Computed values

r2SCAN + SOC run on GaMg2SbO6 in R3 finished: valence-band spin splitting = 5 meV, magnitude of the conduction-band spin splitting = 0.00 meV
r2SCAN + SOC run on PbSrBa2Se4 in P2/m finished: valence-band spin splitting = 0.00 meV, spin-splitting coefficient α_VB = 0.00 eV Å, magnitude of the conduction-band spin splitting = 0.00 meV, CB spin-splitting coefficient α = 0.00 eV Å